{"compound": "Cs2SrS2O8", "space_group": "R-3m", "method": "DFT-HSE06", "theoretical band gap [eV]": 7.43}